Simulation summary

With r²SCAN, we obtain for orthorhombic Be2B2O5 [Ima2] a volumetric mass density of 2.62 g cm⁻³, an energy relative to competing phases of 10 meV atom⁻¹ and an atomisation energy per atom of 6.55 eV atom⁻¹.
Calculations on germanium at the arsenic position in triclinic BiAsO3 [P-1] with r2SCAN, against HSE06's band edges yield a donor energy level below the bottom of the conduction band of 1.28 eV, an acceptor level above the VBM of 2.24 eV and a depth of the deepest CTL from the closest band edge of 1.28 eV.